Computed values

One H2O molecule in amorphous SiOCN with 11% H (modelled as Si40O40N18C10H14) (at one cell's lowest site, centred 2.21 Å from the nearest atom of the undisturbed glass, closest contact H to O 1.85 Å) was studied in r2SCAN+rVV10 (remark: not checked against measurements; the glass is a bond-switching model; for the intact gas, which may also react with the glass), where its solution energy E_sol (gas-phase reference, negative = bound) equals -0.80 eV and its change in zero-point energy on dissolution equals 0.10 eV.
Within HSE06, substitutional Co (CoC) in cubic C [Fd3̄m] (charge +1) (remark: from a small supercell, whose images affect the defect strongly) is found to have a d(Co–C) for the 4 closest C atoms of 1.73 Å and a harmonic cobalt–carbon stretch constant for the 4 closest carbon atoms of 26.9 eV/Å².
Within one-shot HSE06 on r2SCAN+rVV10 orbitals and geometries, free-standing wz-ZnO(0001) (bulk space group P6_3mc, thickness of 6 cation layers) (2×2 cell, with 2 × (Cl⁻ added on the positive face and H⁺ added on the negative face) per 36 Å² cell) (remark: not checked against measurements; rough, as the bare film leaves this phase) is found to have a ΔE_rxn per pair of charges added to the faces (clean-slab reference, HCl consumed, exothermic if negative) of -3.589 eV.
Within r2SCAN molecular dynamics, one impact of a neutral 5 eV O atom on monoclinic-phase HfO₂(1̄11) without adsorbates (incident along the normal, aimed at a point 0.1 Å from the highest Hf atom, on a line that passes 1.69 Å from O at the top and 0.10 Å from Hf 0.9 Å below the top, slab at 0 K) (remark: one trajectory, not a mean) is found to have a deepest penetration of the oxygen projectile beneath the uppermost slab atom (negative if it stays above that atom) of -0.61 Å, a minimum over time of the distance from the projectile to the nearest Hf atom of 1.53 Å and a minimum over time of the distance from the projectile to the nearest O atom of 1.40 Å.
An O atom (bonded to 1 In, 1 Ga and 1 Zn; 2.92 Å from the defect) at interstitial H (charge +1; as a hydroxyl; nearest metals In at 2.6 Å, In at 2.7 Å, Ga at 3.0 Å, Ga at 3.1 Å and Zn at 3.1 Å) in amorphous InGaZnO₄ with a low mass density of 5.24 g cm⁻³ was studied in LAK on r2SCAN geometries (remark: such values missed their lab check; a learned potential made the glass), where its electric quadrupole coupling constant C_Q of the O-17 nucleus equals 6.07 MHz.
Within r2SCAN+rVV10, rutile-type TiO₂ with 1 Be and 2 Sb substituted on the Ti sublattice per 8-formula-unit cell (lowest arrangement found, stress-free, space group P1, the ideal rutile cell's axes a ≤ b) (remark: this method missed its lab check; the rutile cell is partly reconstructed; the cell is polar, so this may be a frozen ferroelectric's response; undoped rutile TiO2 comes out much too soft) is found to have a soft phonon frequency for polarization along a of 101 cm-1, a soft TO mode frequency for E ∥ b of 101 cm-1, a soft phonon frequency for polarization along c of 151 cm-1, a proportion of the ionic dielectric response along a arising from the soft phonon of 0.21, a Δε_soft/ε_ion along b of 0.10 and a ratio of the soft-mode dielectric strength to the ionic permittivity along c of 0.21.
An O atom (bonded to 4 In; 3.49 Å from the defect) at an O vacancy (charge 0; the missing O was bonded to 3 In; nearest metals In at 1.5 Å, In at 1.9 Å, In at 2.6 Å, In at 3.0 Å and In at 3.5 Å) in a-InGaZnO (In:Ga:Zn = 10:1:1) was studied in LAK on r2SCAN geometries (remark: such values missed their lab check; a learned potential made the glass), where its electric quadrupole coupling constant C_Q of the O-17 nucleus equals 2.22 MHz.
Within r2SCAN-D4//ωB97X-D3(BJ), the dissociative attachment of a free electron to NbCl₅ (gas phase, products NbCl₄⁻ and Cl) (remark: not checked against measurements) is found to have a minimum energy thermochemically required for the reaction at 0 K of 0.69 eV.
an extra Mo atom in FSG dielectric (SiOF) (7% F) (mean over cells' lowest sites) was studied in HSE06 on r2SCAN geometries (remark: not checked against measurements; the glass is a bond-switching model), where its trap level Et − Ev (3+/2+) equals 0.81 eV, its trap level Et − Ev (2+/1+) equals 3.14 eV and its trap level Et − Ev (1+/0) equals 4.65 eV.
Within r²SCAN, an ordered substitutional alloy with P occupying 1/4 of the As sites in gallium arsenide (GaAs) [F4̄3m] (neutral Ga4As3P cell of symmetry P-43m, in tension along [111], other stresses relaxed) is found to have a transverse strain ε_[11̄0] under an applied tensile strain of 1% of -0.2 %, a transverse strain ε_[11̄0] under an applied tensile strain of 2.5% of -0.4 %, a transverse strain ε_[11̄0] under an applied tensile strain of 5% of -0.8 %, a transverse strain ε_[11̄0] under an applied tensile strain of 7.5% of -1.0 %, a transverse strain ε_[11̄0] under an applied tensile strain of 10% of -1.2 % and a transverse strain ε_[11̄0] under an applied tensile strain of 12.5% of -1.3 %.
Within B3LYP-D4/C-PCM, the fifth intermediate in the aqueous cleavage of the Si-N bond of Si(NH2)3-N(SiH3)2 (a cluster model of silicon nitride) by HF with acetic acid (3 further explicit waters, etchant at 1 mol/L, its parts already together, associative path; at this point: adduct) is found to have a length of the Si–N bond to the leaving group of 2.007 Å.
A C atom (bonded to 3 H and C; one of 3 alike) of intact adsorbed AlEt3 on hydroxylated α-Al₂O₃(0001) surface with 15.3 bridging OH groups per nm² (coverage 0.73 per nm²) was studied in r2SCAN+rVV10, where its minimum bond distance r_min(C–H) equals 1.09 Å, its maximum C–H bond length equals 1.10 Å, its r(C-C) equals 1.54 Å and its Δz above the uppermost heavy atom of the adsorbate-free surface equals 3.0 Å.